{"compound": "SiH3N(CH3)2 adsorbed on Si-terminated tetragonal WSi2(112) precovered with 12.9 O per nm²", "system": "1.24 nm² cell", "method": "rev-vdW-DF2", "remark": "the surface itself rearranges; may include a further rebuilding of the surface", "shortest bond from adsorbate N to surface Si [Å]": 1.99, "C-N bond length within the adsorbate [Å]": 1.50, "N-Si bond length within the adsorbate [Å]": 1.86, "longest Si-H bond length within the adsorbate [Å]": 1.49}